First-principles data

Compound & Case & Functional & Remark & log₁₀ of the net reaction rate per surface site (s⁻¹) at 150 °C, side reactions ignored & log₁₀ of the net reaction rate per surface site (s⁻¹) at 250 °C, side reactions ignored & log₁₀ of the net reaction rate per surface site (s⁻¹) at 350 °C, side reactions ignored \\
\hline
amorphous SiO$_2$ surface with an OH density of 4.1 nm⁻² & reaction O-H* + Hf(NMe2)4 → O-Hf(NMe2)3* + HNMe2 (Hf(NMe2)4 = tetrakis(dimethylamido)hafnium) at a full inhibitor layer of (3-aminopropyl)triethoxysilane (bound by APTES + H* → SiC7H18NO2* + C2H6O; 1.4 per nm²), less one molecule per cell,, at a gas pressure of 10 Pa, in a 1.45 nm² simulation cell & transition-state theory on rev-vdW-DF2//r2SCAN+rVV10 & not checked against measurements; from a constrained structure, not a true saddle; one patch of a glass that a learned potential made; the slab has a lower form; with estimated vibrations & 4.1 & 3.2 & 1.9 \\